Calculated properties

Calculations on a defect pair of an aluminum-for-silicon substitution and an oxygen-site vacancy (AlSi–VO) in α-quartz O₂Si (lowest-energy structure taken separately for each charge) with DD-r2SCAN (remark: not checked against measurements) yield an Ω_rel for q = +1 with E_F at the valence-band maximum of 5.3 Å^3, a relaxation volume in charge state +1 with the Fermi level at the conduction band minimum of 26.0 Å^3, a change in formation energy per unit tensile biaxial strain in the (001) plane for charge state +1 with the Fermi level at the valence band maximum of -20 meV/%, a strain sensitivity of the defect formation energy under [100] uniaxial tensile stress, signed minimum over orientations (q = +1, Fermi level at VBM) of -29 meV/% and a maximum strain derivative of the defect formation energy over orientations, uniaxial tension along [100], charge state +1, Fermi level at the VBM of 7 meV/%.
With RPBE, we obtain for Be on Al's site in B2 NiAl [Pm-3m] (remark: not checked against measurements) a V_rel of -5.6 Å^3, a biaxial strain coefficient of the formation energy, (001) plane, tensile strain positive of 36 meV/% and a strain coefficient of the formation energy for uniaxial stress along [100], tension positive of 11 meV/%.
With DFT (r2SCAN), we obtain for a bromine interstitial (Brᵢ) in ordered Hf₀.₅Zr₀.₅O₂ [Pc, #7] (chemically ordered alloy, most stable configuration on the diffusion path) (remark: a rival form or path lies close; not checked against measurements) an Ω_rel for q = +1 with E_F at the valence-band maximum of 18.9 Å^3 and a relaxation volume in charge state +1 with the Fermi level at the conduction band minimum of 21.0 Å^3.
With hybrid DFT (HSE06), we obtain for a platinum-for-silicon substitution (PtSi) in 4H-CSi [P6₃mc, #186] (lowest-energy structure taken separately for each charge) (remark: not checked against measurements) an Ω_rel for q = -1 with E_F at the valence-band maximum of 7.7 Å^3, a relaxation volume in charge state -1 with the Fermi level at the conduction band minimum of 7.3 Å^3, a change in formation energy per unit tensile biaxial strain in the (001) plane for charge state -1 with the Fermi level at the valence band maximum of -160 meV/% and a dE^f/dε under [100] uniaxial tension, charge state -1, E_F = E_V of -63 meV/%.
With hybrid DFT (HSE06), we obtain for an indium interstitial (Inᵢ) in monoclinic HfO₂ [P2₁/c, #14] (ground-state configuration along the migration path) (remark: a rival form or path lies close; not checked against measurements) an Ω_rel for q = +3 with E_F at the valence-band maximum of 14.8 Å^3 and a relaxation volume in charge state +3 with the Fermi level at the conduction band minimum of 15.0 Å^3.
Calculations on B on Si's site next to N on Si's site in diamond cubic Si [Fd-3m] (in its lowest form at each charge) with hybrid DFT (HSE06) yield a relaxation volume in charge state 0 of -29.3 Å^3, a strain derivative of the formation energy in charge state 0 under tensile biaxial strain in the (001) plane of 226 meV/%, a minimum ∂E_form/∂ε over orientations, uniaxial tension along [110] with lateral relaxation, charge state 0 of 31 meV/% and a highest slope of formation energy vs. tensile strain among defect orientations, uniaxial stress along [110], charge 0 of 180 meV/%.
With DFT (PBEsol), we obtain for tin on a lattice site (SnW) in W (remark: this method missed its lab check) a V_rel of 3.4 Å^3, a biaxial strain coefficient of the formation energy, (110) plane, tensile strain positive of -81 meV/% and a strain coefficient of the formation energy for uniaxial stress along [100], tension positive of -31 meV/%.
Calculations on a fluorine interstitial (Fᵢ) in α-Al₂O₃ [R3̄c, #167] (ground-state configuration along the migration path) with DD-r2SCAN (remark: a rival form or path lies close; not checked against measurements) yield an Ω_rel for q = +1 with E_F at the valence-band maximum of 11.7 Å^3 and a relaxation volume in charge state +1 with the Fermi level at the conduction band minimum of 19.7 Å^3.
With hybrid DFT (HSE06), we obtain for a bismuth-for-silicon substitution (BiSi) in β-N₄Si₃ [P6₃/m, #176] (lowest-energy structure taken separately for each charge) (remark: not checked against measurements) an Ω_rel for q = -2 with E_F at the valence-band maximum of 11.6 Å^3 and a relaxation volume in charge state -2 with the Fermi level at the conduction band minimum of 7.2 Å^3.
With hybrid DFT (HSE06), we obtain for gallium on a lattice site (GaC) in C [Fd3̄m, #227] (lowest-energy structure taken separately for each charge) a relaxation volume in charge state 0 of 10.7 Å^3, a strain derivative of the formation energy in charge state 0 under tensile biaxial strain in the (001) plane of -553 meV/%, a minimum ∂E_form/∂ε over orientations, uniaxial tension along [110] with lateral relaxation, charge state 0 of -306 meV/% and a highest slope of formation energy vs. tensile strain among defect orientations, uniaxial stress along [110], charge 0 of -241 meV/%.
With DD-r2SCAN, we obtain for a defect pair of a tin-for-indium substitution and an indium-site vacancy (SnIn–VIn) in GaInO₄Zn [P2/m, #10] (chemically ordered cations, lowest-energy relaxed structure in each charge state) (remark: not checked against measurements) an Ω_rel for q = -1 with E_F at the valence-band maximum of -0.6 Å^3 and a relaxation volume in charge state -1 with the Fermi level at the conduction band minimum of -4.3 Å^3.
With r2SCAN (VASP), we obtain for Zr on Au's site at the intrinsic stacking fault on (111) in Au [Fm-3m] a ΔV_rel at a site remote from the fault plane of 3.6 Å^3.